Calculated properties

SbN (antimony mononitride) in C2/m by optB88-vdW (remark: doubtful: it relaxed to a cell whose proportions differ from the given one's by over 8%) → calculated VBM–CBM gap 1.19 eV
Ba2LaO3F in P4/nmm by AM05 → calculated VBM–CBM gap 2.65 eV
W3S2Se4 in P3m1, same cell size and shape as Pt3S2Se4 by DFT (LDA) → calculated VBM–CBM gap 0.00 eV
SiGeO4 in P1 by DFT-HSE06 → calculated VBM–CBM gap 6.41 eV